{"formula": "TeO₂(101)/PbClF(001) heterostructure", "xc": "r²SCAN+rVV10 with HSE06 band edges", "valence offset (film less substrate) [eV]": 0.0700, "conduction offset (film less substrate) [eV]": -0.0918}
{"formula": "Si(111)/Bi₂O₂Se(112) heterostructure, coincidence cell 3", "xc": "r²SCAN+rVV10 with HSE06 band edges", "valence offset (film less substrate) [eV]": 1.18, "conduction offset (film less substrate) [eV]": 1.35}
{"formula": "monoclinic BiVO₄(110)/Si(111) heterostructure", "xc": "r²SCAN+rVV10 with HSE06 band edges", "valence offset (film less substrate) [eV]": -2.31, "conduction offset (film less substrate) [eV]": -0.285}
{"formula": "SrSnO₃(010)/RuS₂(100) heterostructure", "xc": "r²SCAN+rVV10 with HSE06 band edges", "valence offset (film less substrate) [eV]": -0.850, "conduction offset (film less substrate) [eV]": 0.975}
{"formula": "WSe₂(0001)/B₆P(0001) heterostructure", "xc": "r²SCAN+rVV10 with HSE06 band edges", "valence offset (film less substrate) [eV]": 1.40, "conduction offset (film less substrate) [eV]": -0.389}
{"formula": "GaSb(110)/cubic ZrO₂(110) heterostructure, coincidence cell 2", "xc": "r²SCAN+rVV10 with HSE06 band edges", "valence offset (film less substrate) [eV]": 3.42, "conduction offset (film less substrate) [eV]": -0.964}
{"formula": "Cu₂ZnGeS₄(001)/Ca₃Ti₂O₇(110) heterostructure, coincidence cell 2", "xc": "r²SCAN+rVV10 with HSE06 band edges", "valence offset (film less substrate) [eV]": 2.45, "conduction offset (film less substrate) [eV]": 0.0823}
{"formula": "GaP(110)/ilmenite-type CaSnO₃(011̄2) heterostructure", "xc": "r²SCAN+rVV10 with HSE06 band edges", "valence offset (film less substrate) [eV]": 2.99, "conduction offset (film less substrate) [eV]": 0.404}
{"formula": "InGaN₂(010) [wurtzite (10-10)]/BaSiO₃(001) heterostructure, coincidence cell 2", "xc": "r²SCAN+rVV10 with HSE06 band edges", "valence offset (film less substrate) [eV]": 2.19, "conduction offset (film less substrate) [eV]": -2.68}
{"formula": "SnS(100)/trigonal SiO₂(101̄0) heterostructure", "xc": "r²SCAN+rVV10 with HSE06 band edges", "valence offset (film less substrate) [eV]": 3.61, "conduction offset (film less substrate) [eV]": -3.03}
{"formula": "P-3m1 Ge2Sb2Te5(0001) on Fdd2 Au2O3(110)", "xc": "r²SCAN+rVV10 with HSE06 band edges", "valence offset (film less substrate) [eV]": 1.14, "conduction offset (film less substrate) [eV]": -1.03}
{"formula": "Si(100)/SrP(101̄0) heterostructure", "xc": "r²SCAN+rVV10 with HSE06 band edges", "valence offset (film less substrate) [eV]": -0.217, "conduction offset (film less substrate) [eV]": -0.237}